## reaction of H₃O⁺(aq) with the SiGe model cluster Si(GeH₃)₂(OH)-GeH₃ that hydrolyzes the Si–Ge bond, reactants plus 3 explicit H2O, etchant conc. 1 M, direct non-adduct route
ωB97M-V/C-PCM//B3LYP-D4 results
remark: this method missed its lab check; the change with temperature is unreliable; probably too high, as the hydronium must stay beside the bond; ωB97M-V's barriers for Ge and SiGe are far above those from measured etch rates
log10 of the per-bond transition state theory rate in s⁻¹ at 80 °C in 1 M etchant: -13.5
log10 of the per-bond transition state theory rate in s⁻¹ at 160 °C in 1 M etchant: -10.7

## the aqueous cleavage of the Si-N bond of Si(NH2)3-NH2 (a cluster model of silicon nitride) by water (helped by HF), 3 further explicit waters, etchant at 1 mol/L, associative path
PBE0-D3(BJ)/SMD//B3LYP-D4 results
remark: this method missed its lab check; the change with temperature is unreliable; another of the molecules may react from a side branch more easily; ωB97M-V's Si-N barriers are far below those from measured etch rates
log10 of the per-bond transition state theory rate in s⁻¹ at 80 °C in 1 M etchant: 6.7

## Al-N bond-breaking step in wet etching of AlN (modeled by the AlCl₂(H₂O)-NH₂ cluster) by liquid water, pure-water hydrolysis, 3 explicit water molecules added
ωB97M-V/C-PCM//B3LYP-D4 results
remark: this method missed its lab check; the change with temperature is unreliable; the metal has fewer neighbors than in many solids, so may react far more easily than its film; the metal may hold too few waters; ωB97M-V's barriers on metals are below measured ones
decadic logarithm of the Eyring–Polanyi rate per bond in s⁻¹ at 80 °C in neat water: 6.4
decadic logarithm of the Eyring–Polanyi rate per bond in s⁻¹ at 160 °C in neat water: 7.5

## aqueous-phase Si–F bond cleavage by H2O in a Si(SiH₃)₃–F cluster representing silicon after halogen etching, no-adduct direct mechanism, +1 explicit H2O, neat water
ωB97M-V/C-PCM//B3LYP-D4 results
remark: this method missed its lab check; the change with temperature is unreliable
decadic logarithm of the Eyring–Polanyi rate per bond in s⁻¹ at 80 °C in neat water: -3.8
decadic logarithm of the Eyring–Polanyi rate per bond in s⁻¹ at 160 °C in neat water: -2.1

## reaction of the F⁻ ion with SiH(SiH₃)₂-H (a cluster model of Si) in water that breaks the Si-H bond, with 6 extra explicit water molecules and 1 M etchant, via an associative route
LC-ωPBE-D3(BJ)/SMD//B3LYP-D4 results
remark: this method missed its lab check; the change with temperature is unreliable
log10 of the per-bond transition state theory rate in s⁻¹ at 80 °C in 1 M etchant: -4.9

## F⁻ attack on a Si(OH)₃-N(CH₃)SiH₃ cluster representing SiCN with Si–N bond rupture in aqueous medium, with 3 extra explicit water molecules and 1 M etchant, via an associative route
ωB97M-V/C-PCM//B3LYP-D4 results
remark: this method missed its lab check; the change with temperature is unreliable; ωB97M-V's Si-N barriers are far below those from measured etch rates
log10 of the per-bond transition state theory rate in s⁻¹ at 80 °C in 1 M etchant: 2.6

## the aqueous cleavage of the Si-Ge bond of Si(SiH3)2(OH)-GeH3 (a cluster model of SiGe) by OH⁻, 3 further explicit waters, etchant at 1 mol/L, associative path
LC-ωPBE-D3(BJ)/SMD//B3LYP-D4 results
remark: this method missed its lab check; the change with temperature is unreliable; ωB97M-V's barriers for Ge and SiGe are far above those from measured etch rates
log10 of the per-bond transition state theory rate in s⁻¹ at 80 °C in 1 M etchant: 5.3

## NH₃-assisted Si-N hydrolysis step in aqueous etching of SiCN (modeled by the Si(CH₂SiH₃)(OH)₂-NHSiH₃ cluster), with 3 extra explicit water molecules and 1 M etchant, via an associative route
r2SCAN-D4/SMD//B3LYP-D4 results
remark: this method missed its lab check; the change with temperature is unreliable; ωB97M-V's Si-N barriers are far below those from measured etch rates
log10 of the per-bond transition state theory rate in s⁻¹ at 80 °C in 1 M etchant: 2.1

## aqueous cleavage of the Ge-Ge bond of Ge(OH)2-Ge on an edge of a ten-atom cage cut from germanium and capped with H, as on a (100) face (a cluster model of germanium) by water, model with 3 extra explicit waters, reacting directly in pure water without forming an adduct
ωB97M-V/C-PCM//B3LYP-D4 results
remark: this method missed its lab check; the change with temperature is unreliable; rough, as its top isn't a saddle; ωB97M-V's barriers for Ge and SiGe are far above those from measured etch rates
decadic logarithm of the Eyring–Polanyi rate per bond in s⁻¹ at 80 °C in neat water: -7.8
decadic logarithm of the Eyring–Polanyi rate per bond in s⁻¹ at 160 °C in neat water: -5.6

## the aqueous cleavage of the Si-C bond of SiF3-CH2OH (a cluster model of a low-k film, as made or after a plasma) by HF2⁻, 3 further explicit waters, etchant at 1 mol/L, associative path
DLPNO-CCSD(T)/CBS//B3LYP-D4 plus ωB97M-V/SMD solvation results
remark: this method missed its lab check; the change with temperature is unreliable
log10 of the per-bond transition state theory rate in s⁻¹ at 80 °C in 1 M etchant: -4.0

## the aqueous cleavage of the Si-Ge bond of SiH2(GeH3)-GeH3 (a cluster model of SiGe) by HF, 6 further explicit waters, etchant at 1 mol/L, associative path
r2SCAN-D4/SMD//B3LYP-D4 results
remark: this method missed its lab check; the change with temperature is unreliable; rough, as its top isn't a saddle; ωB97M-V's barriers for Ge and SiGe are far above those from measured etch rates
log10 of the per-bond transition state theory rate in s⁻¹ at 80 °C in 1 M etchant: -1.9

## the aqueous cleavage of the Si-C bond of Si(OH)3-CH2Si(OH)3 (a cluster model of SiC or SiCO) by F⁻, 3 further explicit waters, etchant at 1 mol/L, associative path
ωB97M-V/C-PCM//B3LYP-D4 results
remark: this method missed its lab check; the change with temperature is unreliable
log10 of the per-bond transition state theory rate in s⁻¹ at 80 °C in 1 M etchant: -6.2

## aqueous cleavage of the Si-Si bond of Si(OH)3-SiH2CH3 (a cluster model of carbon-doped silicon) by HF, with 3 extra explicit water molecules and 1 M etchant, via an associative route
LC-ωPBE-D3(BJ)/SMD//B3LYP-D4 results
remark: this method missed its lab check; the change with temperature is unreliable
log10 of the per-bond transition state theory rate in s⁻¹ at 80 °C in 1 M etchant: -6.6

## Si-O bond cleavage in Si(OH)₂F-OH by H₂PO₄⁻ in aqueous solution, with 3 extra explicit water molecules and 1 M etchant, via an associative route
LC-ωPBE-D3(BJ)/SMD//B3LYP-D4 results
remark: this method missed its lab check; the change with temperature is unreliable
log10 of the per-bond transition state theory rate in s⁻¹ at 80 °C in 1 M etchant: 7.4
log10 of the per-bond transition state theory rate in s⁻¹ at 160 °C in 1 M etchant: 6.6

## the aqueous cleavage of the Si-H bond of Si(OSiH3)2(SiH3)-H (a cluster model of silicon's native oxide) by acid hydrolysis with H3O⁺, 3 further explicit waters, etchant at 1 mol/L, direct path with no adduct
PBE0-D3(BJ)/SMD//B3LYP-D4 results
remark: this method missed its lab check; the change with temperature is unreliable; probably too high, as the hydronium must stay beside the bond
log10 of the per-bond transition state theory rate in s⁻¹ at 80 °C in 1 M etchant: -5.8
log10 of the per-bond transition state theory rate in s⁻¹ at 160 °C in 1 M etchant: -4.1

## aqueous oxidation of the Si-H bond of Si-H at a corner of a ten-atom cage cut from silicon and capped with H, as on a (111) face (a cluster model of silicon) by peracetic acid with HF, one-step oxidation mechanism, with 3 additional explicit waters, etchant as a preformed complex at 1 M
ωB97M-V/C-PCM//B3LYP-D4 results
remark: this method missed its lab check; the change with temperature is unreliable
log10 of the per-bond transition state theory rate in s⁻¹ at 80 °C with 1 M preformed etchant complex: -9.7

## NH₃-aided breaking of the Si-H bond of SiF₃-H by H2O under aqueous conditions, with 3 extra explicit water molecules and 1 M etchant, via an associative route
PBE0-D3(BJ)/SMD//B3LYP-D4 results
remark: this method missed its lab check; the change with temperature is unreliable
log10 of the per-bond transition state theory rate in s⁻¹ at 80 °C in 1 M etchant: -0.1

## oxidative attack of aqueous ClO⁻ on the Si–Ge bond of the SiH(OH)₂–GeH₃ cluster model of SiGe, 3 more waters included explicitly, 1 mol dm⁻³ etchant, oxidation proceeds stepwise
r2SCAN-D4/SMD//B3LYP-D4 results
remark: this method missed its lab check; the change with temperature is unreliable; only the oxidant's O transfer was searched, and its Cl transfer may be much faster; ωB97M-V's barriers for Ge and SiGe are far above those from measured etch rates
log10 of the per-bond transition state theory rate in s⁻¹ at 80 °C in 1 M etchant: 6.9

## the aqueous oxidation of the Ge-Si bond of Ge(SiH3)(OH)2-SiH3 (a cluster model of SiGe) by H2O2 with NH3, 3 further explicit waters, etchant at 1 mol/L, its parts already together, multistep oxidation
ωB97M-V/C-PCM//B3LYP-D4 results
remark: this method missed its lab check; the change with temperature is unreliable; ωB97M-V's barriers for Ge and SiGe are far above those from measured etch rates
log10 of the per-bond transition state theory rate in s⁻¹ at 80 °C with 1 M preformed etchant complex: 4.4

## the aqueous oxidation of the Al-P bond of AlCl2(H2O)-PH2 (a cluster model of AlP) by Br2, 3 further explicit waters, etchant at 1 mol/L, multistep oxidation
PBE0-D3(BJ)/SMD//B3LYP-D4 results
remark: this method missed its lab check; the change with temperature is unreliable; rough, as its top isn't a saddle; the metal has fewer neighbors than in many solids, so may react far more easily than its film; the metal may hold too few waters; ωB97M-V's barriers on metals are below measured ones
log10 of the per-bond transition state theory rate in s⁻¹ at 80 °C in 1 M etchant: 11.6

## cleavage of the Si–O bond by aqueous HF₂⁻ in the Si(OH)₂F-OSiH₃ cluster model of SiO₂, with 4 extra explicit water molecules and 1 M etchant, via an associative route
LC-ωPBE-D3(BJ)/SMD//B3LYP-D4 results
remark: this method missed its lab check; the change with temperature is unreliable
log10 of the per-bond transition state theory rate in s⁻¹ at 80 °C in 1 M etchant: 5.8

## rupture of the Si–N linkage of SiF₃–NHSiH₃ (a molecular model of silicon nitride) by H₃PO₄ and H₃O⁺ acting together in water, associative reaction path, 1 M etchant as a preformed complex, 3 added explicit waters
PBE0-D3(BJ)/SMD//B3LYP-D4 results
remark: this method missed its lab check; the change with temperature is unreliable; ωB97M-V's Si-N barriers are far below those from measured etch rates
log10 of the per-bond transition state theory rate in s⁻¹ at 160 °C with 1 M preformed etchant complex: 5.0

## Si-O bond rupture in the Si(CF₃)(OH)₂-OSiH₃ model cluster by HF₂⁻(aq), representing a low-k film or a silane monolayer, with 3 extra explicit water molecules and 1 M etchant, via an associative route
PBE0-D3(BJ)/SMD//B3LYP-D4 results
remark: this method missed its lab check; the change with temperature is unreliable
log10 of the per-bond transition state theory rate in s⁻¹ at 80 °C in 1 M etchant: 7.9

## attack of HF₂⁻(aq) that breaks the Ti–O bond of Ti(OH)₃-OSi(OH)₃ (a cluster representing titanium silicate), 3 additional explicit water molecules, 1 M etchant, pathway in which the metal first binds the incoming group
ωB97M-V/C-PCM//B3LYP-D4 results
remark: this method missed its lab check; the change with temperature is unreliable; the metal has fewer neighbors than in many solids, so may react far more easily than its film; the metal may hold too few waters; ωB97M-V's barriers on metals are below measured ones; forms with a further bridge, which can be much lower, were left out
log10 of the per-bond transition state theory rate in s⁻¹ at 80 °C in 1 M etchant: 7.2